First-principles data

[r2SCAN+rVV10] K2NiF4-type Ba2ZrS4 (001) with a triclinic HfZrO4 (001) [baddeleyite (001)] overlayer: work per unit area to separate the interface into two free surfaces = 1.11 J/m², shortest film–substrate distance = 2.66 Å, interfacial dipole energy = 1.68 eV
[r2SCAN+rVV10] antifluorite Na2Te (111) with an α-Al (111) overlayer (remark: this method failed a lab check: work of separation): work per unit area to separate the interface into two free surfaces = 0.365 J/m²
[r2SCAN+rVV10] Fm-3m Al(100) on Cmcm ZrGe2(021): work per unit area to separate the interface into two free surfaces = 1.75 J/m², shortest film–substrate distance = 2.39 Å, Φ(Al) − Φ(ZrGe2) = -0.343 eV
[r2SCAN+rVV10] hexagonal WSe2 (0001) with a rhombohedral ScAlCO (01-12) overlayer: work per unit area to separate the interface into two free surfaces = 0.391 J/m², shortest film–substrate distance = 2.70 Å, interfacial dipole energy = -0.349 eV